Calculated properties

Compound; Space group; Theory; Remark; Result; lab value
HfRuCoP2; I-4m2; HISS+SOC; -; density of states within about 0.2 eV of the Fermi level 0.260 states/eV per atom; -
PtSeO4; I-4; PBEsol; -; lowest optical phonon at the zone centre (negative if imaginary) 168.0 cm⁻¹; -
Al4La; I4/mmm; PBEsol; -; "density 3.957 g/cm³; mean distance to the nearest neighbour 2.639 Å; lattice constant a 6.623 Å; lattice constant c 4.722 Å; mean distance from the Al site to its 10 nearest neighbours 2.995 Å"; density 4.08 g/cm³ (tetragonal, X-ray density), a = 4.48 Å (D1_3)
FrMnCl3; P6_3/mmc; r2SCAN+rVV10; not the ground state; net moment 1.00 μB/atom; -